- SiO2/Si(001) (model 2), O atom (bonded to 2 Si at 1.63 to 1.65 Å with an angle of 157°; 4.6 Å from the defect's centre; 0.5 Å into the amorphous SiO2 from the interface) at a regular Si-Si bond with added 2 F (charge 0; 1.1 Å into the Si from the interface) in a stack: HSE06 (remark: one small model of the interface) intrinsic-atomic-orbital (IAO) charge of O (ground state) -0.90 e